DFT results

Ni$_6$NbHf (P$\bar{6}$m2, No. 187), constrained to the HfZrNi$_6$ lattice; DFT-PBEsol; average DOS within approximately ±0.2 eV of the Fermi level 0.585 states/eV per atom
GeSb$_2$Te$_4$, isolated sheet, ε$_{yy}$ = +1%, other strain components zero, y in-plane and ⊥ shortest lattice vector; HSE06@PBE; theoretical bandgap energy 0.59 eV
Pt$_7$Si$_4$ (Imm2, No. 44), biaxially strained by +1% in the (100) plane; DFT-PBEsol; average volume per atom 14.5 Å³/atom
ZrNb3Si4 (Pm), at 2 GPa; SevenNet-0 (machine-learned potential); average volume per atom 15.9 Å³/atom